First-principles data

Crystal & Symmetry & Case & Theory & Remark & Result \\
\hline
ordered Ge$_{0.5}$Si$_{0.5}$O$_2$ & C222$_1$ & +3% equibiaxial strain in (001), other strain components zero & PBEsol & - & mean nearest-neighbour (NN) spacing 1.648 Å; minimum first-shell coordination distance d$_{min}$ of Ge 1.742 Å; longest center-to-vertex distance in the Ge coordination polyhedron 1.746 Å \\
cadmium manganese oxide (CdMnO$_2$) & R-3m & +2.25% equibiaxial strain in (0001), other strain components zero & PBE & not the ground state & mean nearest-neighbour (NN) spacing 2.310 Å; minimum first-shell coordination distance d$_{min}$ of Mn 2.269 Å; longest center-to-vertex distance in the Mn coordination polyhedron 2.269 Å \\
ZrHfO4 & P-4m2 & on the lattice of ZrTiO4 & LDA & - & mean nearest-neighbour (NN) spacing 2.047 Å; avg. NN distance at the Hf site (4 neighbors) 2.043 Å \\
zinc indium aluminum oxide (Zn$_2$InAl$_3$O$_8$) & R-3m & with the lattice vectors of Zn$_2$GaAl$_3$O$_8$ & PBEsol & - & mean nearest-neighbour (NN) spacing 1.917 Å; avg. NN distance at the In site (6 neighbors) 2.082 Å \\
TiNb3Cu6Al2 & P-3m1 & on the lattice of TiNb3Ru6Al2 & r2SCAN & - & mean nearest-neighbour (NN) spacing 2.657 Å; avg. NN distance at the Cu site (8 neighbors) 2.676 Å \\
Ruddlesden–Popper Ba$_3$Zr$_2$O$_7$ & - & with the lattice vectors of Sr$_3$Zr$_2$O$_7$ & r2SCAN & - & mean nearest-neighbour (NN) spacing 2.198 Å \\
LaAgCu intermetallic & P-6m2 & +0.75% [1-100]/[11-20] shear strain & PBE & - & mean nearest-neighbour (NN) spacing 2.846 Å; minimum first-shell coordination distance d$_{min}$ of Ag 2.642 Å; longest center-to-vertex distance in the Ag coordination polyhedron 2.647 Å \\
TiWO5 & I4mm & on the lattice of ZrWO5 & PBE & - & mean nearest-neighbour (NN) spacing 1.912 Å; avg. NN distance at the Ti site (5 neighbors) 1.992 Å \\
FeVSe2Te2 & - & sheet & PBEsol & - & mean nearest-neighbour (NN) spacing 2.447 Å; thickness d from the bottommost to the topmost atom 3.385 Å; cell length a 3.398 Å; b-axis length 5.669 Å; avg. NN distance at the Se site (3 neighbors) 2.420 Å \\
ordered Sn$_{0.3}$Ge$_{0.4}$Si$_{0.3}$ & Cm & +3% equibiaxial strain in (11-20), other strain components zero & r2SCAN & - & mean nearest-neighbour (NN) spacing 2.536 Å; minimum first-shell coordination distance d$_{min}$ of Sn 2.624 Å; longest center-to-vertex distance in the Sn coordination polyhedron 2.729 Å \\
scandium aluminum indium nitride (Sc$_6$AlInN$_8$) & P2/m & +1% [010] uniaxial strain, lateral dimensions fixed & PBE & - & mean nearest-neighbour (NN) spacing 2.215 Å; minimum first-shell coordination distance d$_{min}$ of In 2.271 Å; longest center-to-vertex distance in the In coordination polyhedron 2.305 Å \\
SbNbC$_2$ & - & 2D sheet, uniaxially strained in-plane by +2.4%, normal to a shortest lattice vector & PBEsol & - & mean nearest-neighbour (NN) spacing 2.090 Å; thickness d from the bottommost to the topmost atom 3.619 Å; minimum first-shell coordination distance d$_{min}$ of Nb 2.022 Å; longest center-to-vertex distance in the Nb coordination polyhedron 2.101 Å; resulting in-plane strain in the transverse direction -0.869 % \\
BiRuO3 & R3m & on the lattice of BiAlO3 & PBE & - & mean nearest-neighbour (NN) spacing 2.007 Å; avg. NN distance at the Ru site (6 neighbors) 1.946 Å \\
LaAuSn intermetallic & P6$_3$mc & with the lattice vectors of LaAuGe & r2SCAN & - & mean nearest-neighbour (NN) spacing 2.801 Å; avg. NN distance at the Sn site (3 neighbors) 2.642 Å \\
tin magnesium oxide (Sn$_3$MgO$_4$) & - & 2D sheet & PBEsol & - & mean nearest-neighbour (NN) spacing 2.090 Å; thickness d from the bottommost to the topmost atom 2.368 Å; cell length a 3.899 Å; avg. NN distance at the Mg site (4 neighbors) 1.990 Å \\
HfSi$_4$C$_5$ & R3m & with the lattice vectors of TiSi$_4$C$_5$ & PBEsol & - & mean nearest-neighbour (NN) spacing 1.883 Å; avg. NN distance at the Hf site (4 neighbors) 2.072 Å \\
ordered Sb$_2$S$_{1.5}$Se$_{1.5}$ & - & 2D sheet, isotropic in-plane strain of -1% & PBE & - & mean nearest-neighbour (NN) spacing 2.585 Å; thickness d from the bottommost to the topmost atom 6.766 Å; minimum first-shell coordination distance d$_{min}$ of Sb 2.495 Å \\
VNiZn & Imm2 & on the lattice of VNiAg & PBEsol & - & mean nearest-neighbour (NN) spacing 2.597 Å; avg. NN distance at the Zn site (12 neighbors) 2.659 Å \\
ordered Ga$_{0.5}$Al$_{0.5}$Sb & P3m1 & -1.5% equibiaxial strain in (10-10), other strain components zero & PBEsol & - & mean nearest-neighbour (NN) spacing 2.623 Å; minimum first-shell coordination distance d$_{min}$ of Ga 2.611 Å; longest center-to-vertex distance in the Ga coordination polyhedron 2.636 Å \\
Al2TeSe & - & sheet, -1% biaxial strain in its plane & PBEsol & - & mean nearest-neighbour (NN) spacing 2.509 Å; thickness d from the bottommost to the topmost atom 5.318 Å; minimum first-shell coordination distance d$_{min}$ of Al 2.435 Å; longest center-to-vertex distance in the Al coordination polyhedron 2.672 Å \\
TaNb$_2$CN$_2$ & Immm & +1.5% [010] uniaxial strain, lateral dimensions fixed & PBEsol & - & mean nearest-neighbour (NN) spacing 2.179 Å; minimum first-shell coordination distance d$_{min}$ of C 2.167 Å; longest center-to-vertex distance in the C coordination polyhedron 2.232 Å \\
GaBiO2Te & I4mm & on the lattice of ScBiO2Te & PBE & - & mean nearest-neighbour (NN) spacing 2.408 Å \\
rhombohedral Al$_4$C$_3$ & - & +3.6% equibiaxial strain in (11-20), other strain components zero & PBE & - & mean nearest-neighbour (NN) spacing 2.019 Å; minimum first-shell coordination distance d$_{min}$ of Al 1.984 Å; longest center-to-vertex distance in the Al coordination polyhedron 2.273 Å \\
Si5C4Ge & Cm & +2.25% shear strain between [100] and [010] & PBE & - & mean nearest-neighbour (NN) spacing 1.854 Å; minimum first-shell coordination distance d$_{min}$ of C 1.591 Å; longest center-to-vertex distance in the C coordination polyhedron 2.021 Å \\